{"formula": "(0001)-oriented graphite", "case": "one impact of a neutral 5 eV Ar atom, θ_i = 60° from the normal, impact parameters b_1 = 1.79 Å and b_2 = 1.37 Å (both top-layer C), T_s = 0 K, depth = 0 at the topmost host atom, negative above", "xc": "r2SCAN molecular dynamics", "remark": "one trajectory, not a mean", "nearest-neighbor distance d_NN of the projectile at 72.8 fs [Å]": 2.58, "nearest-neighbor distance d_NN of the projectile at 88.4 fs [Å]": 2.83, "nearest-neighbor distance d_NN of the projectile at 119.6 fs [Å]": 3.18, "nearest-neighbor distance d_NN of the projectile at 135.2 fs [Å]": 3.37, "nearest-neighbor distance d_NN of the projectile at 150.7 fs [Å]": 3.54, "nearest-neighbor distance d_NN of the projectile at 181.9 fs [Å]": 3.83}
{"formula": "Pt(111) without adsorbates", "case": "one impact of a neutral 14.3 eV Xe atom, θ_i = 45° from the normal, impact parameters b_1 = 1.09 Å and b_2 = 1.00 Å (both top-layer Pt), T_s = 0 K, depth = 0 at the topmost host atom, negative above", "xc": "r2SCAN molecular dynamics", "remark": "one trajectory, not a mean", "nearest-neighbor distance d_NN of the projectile at 87.7 fs [Å]": 1.98, "nearest-neighbor distance d_NN of the projectile at 96.1 fs [Å]": 2.12, "nearest-neighbor distance d_NN of the projectile at 137.8 fs [Å]": 2.84, "nearest-neighbor distance d_NN of the projectile at 177.6 fs [Å]": 3.25, "nearest-neighbor distance d_NN of the projectile at 236.9 fs [Å]": 4.07, "nearest-neighbor distance d_NN of the projectile at 276.5 fs [Å]": 4.77}
{"formula": "p(2×2) asymmetric-dimer model of clean Si(100)", "case": "one impact of a neutral 25 eV H atom, at normal incidence, aiming point 0.1 Å from the highest Si atom, line of incidence 0.10 Å from surface Si and 1.82 Å from Si at a depth of 1.4 Å, substrate at 0 K, depths relative to the highest substrate atom, positive into the substrate", "xc": "r2SCAN molecular dynamics", "remark": "the pseudopotentials make the closest collision's repulsion too low; one trajectory, not a mean", "nearest-neighbor distance d_NN of the projectile at 0.1 fs [Å]": 3.07, "nearest-neighbor distance d_NN of the projectile at 1 fs [Å]": 2.44, "nearest-neighbor distance d_NN of the projectile at 1.9 fs [Å]": 1.81, "nearest-neighbor distance d_NN of the projectile at 2.8 fs [Å]": 1.18, "nearest-neighbor distance d_NN of the projectile at 3.9 fs [Å]": 0.65, "nearest-neighbor distance d_NN of the projectile at 4.4 fs [Å]": 0.77}
{"formula": "clean m-HfO2(-111)", "case": "one impact of a neutral 5 eV Cl atom, incident along the normal, aimed at a point 0.1 Å from the highest Hf atom, on a line that passes 1.69 Å from O at the top and 0.10 Å from Hf 0.9 Å below the top, slab at 0 K, depths below the host's highest atom, negative above it", "xc": "r2SCAN molecular dynamics", "remark": "one trajectory, not a mean", "nearest-neighbor distance d_NN of the projectile at 72.9 fs [Å]": 2.41, "nearest-neighbor distance d_NN of the projectile at 90.2 fs [Å]": 2.77, "nearest-neighbor distance d_NN of the projectile at 109.6 fs [Å]": 3.36}
{"formula": "W(110) without adsorbates", "case": "one impact of a neutral 15 eV Ar atom, at normal incidence, aiming point 0.1 Å from the center of the largest gap between surface atoms, line of incidence 1.57 and 1.73 Å from two surface W atoms, substrate at 0 K, depths relative to the highest substrate atom, positive into the substrate", "xc": "r2SCAN molecular dynamics", "remark": "one trajectory, not a mean", "nearest-neighbor distance d_NN of the projectile at 52.1 fs [Å]": 1.92, "nearest-neighbor distance d_NN of the projectile at 70.2 fs [Å]": 2.51, "nearest-neighbor distance d_NN of the projectile at 82.6 fs [Å]": 3.14, "nearest-neighbor distance d_NN of the projectile at 94.1 fs [Å]": 3.74, "nearest-neighbor distance d_NN of the projectile at 105.5 fs [Å]": 4.29}